Formula; Case; Functional; Shortest B-C bond distance [angstrom]; Longest B–C bond length [angstrom]; Minimum B–Ru bond distance to the substrate [angstrom]; Longest adsorbate–surface B–Ru bond [angstrom]; z coordinate relative to the highest non-hydrogen atom of the slab without adsorbate [angstrom]
bare RuAl(110); B atom (bonded to 3 C, and to 2 Ru of the surface) of intact adsorbed BMe3, coverage 1.00 per nm²; r2SCAN+rVV10; 1.61; 1.65; 2.58; 2.59; 2.1